{"compound": "bare Ru(0001)", "system": "surface Ru atom (bonded to 9 Ru, and to Si of the adsorbate; 0.1 Å below the adsorbate-free surface's top heavy atom) beside reacted Si2Cl6 (split into ClSi (on Ru), 3 × Cl (on Ru) and Cl2Si (on Ru)), coverage 0.99 per nm²", "method": "r²SCAN ΔSCF on r²SCAN+rVV10 geometries", "remark": "its lab check passed, but had no case like this; other products may be lower", "Ru 3d5/2 core-level binding energy relative to EF (calibrated against one experimental peak) [eV]": 279.60, "EB(Ru 3d5/2) − EB(substrate Ru 3d5/2) [eV]": -0.40, "Ru 3d5/2 XPS shift due to initial-state effects, measured from the substrate's own peak [eV]": -0.44, "ΔBE_final(Ru 3d5/2) vs. substrate peak [eV]": 0.04}
{"compound": "bare RuAl(110)", "system": "surface Ru atom (bonded to H, 6 Al and 4 Ru, and to Al of the adsorbate; 0.1 Å above the adsorbate-free surface's top heavy atom; one of 2 alike) beside intact adsorbed AlH3(NMe3), coverage 1.00 per nm²", "method": "PBEsol ΔSCF on r²SCAN+rVV10 geometries", "remark": "its lab check passed, but had no case like this; partly dissociated, with a bond stretched by over 18%; its calibration, in a metal, may not carry over", "Ru 3d5/2 core-level binding energy relative to EF (calibrated against one experimental peak) [eV]": 278.94}
{"compound": "adsorbate-free Co (0001) facet", "system": "Ru atom (in C8H10O2Ru; bonded to 6 C, and to 2 Co of the surface) of the adsorbed product of the step Ru(dmbd)(CO)3 → Ru(dmbd)(CO)2* + CO* (dmbd = 2,3-dimethylbutadiene), coverage 1.19 per nm²", "method": "PBEsol ΔSCF on r²SCAN+rVV10 geometries", "remark": "its lab check passed, but had no case like this; its calibration, in a metal, may not carry over; the product may have lower forms; less sure for a transition metal in a compound", "Ru 3d5/2 core-level binding energy relative to EF (calibrated against one experimental peak) [eV]": 279.99}